At the rev-vdW-DF2//r²SCAN+rVV10 level, AlHMe2 adsorbed on hydroxylated anatase TiO2(001), with 4.7 terminal OH per nm² (coverage 0.78 × 10¹⁴ cm⁻², molecular state) (remark: not checked against measurements; the real surface's reconstruction is left out; counts from the monomer, though the vapour can be largely dimers; at best metastable, as a reacted form is lower in r2SCAN+rVV10) shows an adsorption energy, defined as E(adsorbate/surface) − E(surface) − E(free adsorbate) of -1.39 eV.